Task: estimate the r2SCAN+rVV10 result for the neutral V$_{\mathrm{Co}}$ defect (next to 9 Co and 3 Zn) in hexagonal Co$_3$Zn (space group P$\bar{6}$m2) (zinc-rich, 36 atoms/cell).
Answer: E$_{form}$ 1.7 eV

Task: estimate the GGA-PBEsol result for the Cd$_{\mathrm{Pd}}$ defect in tetragonal Y$_2$Pd$_2$In (space group P4/mbm) (1 of 12 replaced).
Answer: density of states N(E) averaged over approximately E$_F$ ± 0.4 eV 0.612 states/eV per atom